First-principles data

## orthorhombic Ag₂SnSeS₂ (Cmc2₁)
r2SCAN+rVV10 results
K_0: 53 GPa